DFT results

Q: What does HSE06 give for Ge on Al's site next to Ti on Al's site in wurtzite AlN (P63mc) (charge +1, spin 1/2, about Cs symmetry, nucleus: Al with 4 N at 1.85 to 1.94 Å, 3.19 Å from the atom with the most spin, mean of 2 alike)?
A: The quadrupole coupling eQVzz/h of ²⁷Al is 5.80 MHz, the field-gradient asymmetry η is 0.17, the net spin on the atom (in its Voronoi cell) is 0.005 electrons, the net p spin on the atom (in its PAW sphere) is 0.001 electrons and the net d spin on the atom (in its PAW sphere) is 0.001 electrons.